{"compound": "In8N4P2SbAs", "space_group": "Cm", "method": "HSE06", "remark": "doubtful: it includes the strain energy of another functional's geometry", "energy of mixing from In4N2PAs and In4N2PSb in the R3m structure [meV/atom]": 3.532}